When RbMgRhCl6 [P312, #149] is calculated with N12-SX, the calculated minimum vertical band gap is 3.766 eV.